interstitial H near the interface of SiO2 on relaxed Si0.5Ge0.5(001), 0.3 Å into the Si0.5Ge0.5 from interface 1, bonded to 2 Si at charge +1, bonded to 1 Si at charge -1, Fermi level at the VBM of Si0.5Ge0.5, against H2 molecules by HISS (remark: one site in one model; not checked against measurements) -> E_f (q = +1) 0.53 eV, E_f (q = 0) 1.48 eV, E_f (q = -1) 2.10 eV
a 3-atom Bi cluster on monolayer MoSe2, lowest heaped or upright form by r2SCAN+rVV10 -> shortest Bi-Bi bond length in the cluster 2.86 Å, shortest distance to a surface Se atom 3.51 Å, overall charge state of the cluster from Bader charge analysis 0.18 e, m_s of the cluster (Hirshfeld, net) 2.5 μB, binding energy of the cluster to the surface, relative to the free cluster in the same frozen geometry (positive if bound) 0.67 eV
Ge(111) with a single hydrogen atom chemisorbed on each first-layer germanium atom, etch step (*Ge)SiH3 + HF(g) + H2O(g) → *GeH + H2O(g) + SiH3F(g) (HF breaking the last Si-Ge back bond, with H2O as the proton's relay), 1.25 nm² cell by r2SCAN+rVV10 -> outward dipole difference per cell, μ_final − μ_initial, between the surfaces after and before the step, with any gaseous product desorbed -0.01 e Å
OH-terminated amorphous SiO₂ (4.1 OH nm⁻²), band of the O-H stretch of hydrogen-bonded OH bonded to Si (the lower in wavenumber of 2 such; one mode per cell) at the reacting site before the step O-H* + SiMe3(NC4H8) → O-SiMe2(NC4H8)* + CH4, 1.5 nm² cell by r2SCAN+rVV10 (remark: not checked against measurements; one small patch, and a learned potential made the glass) -> IR intensity per cell with the field normal to the surface 30 km/mol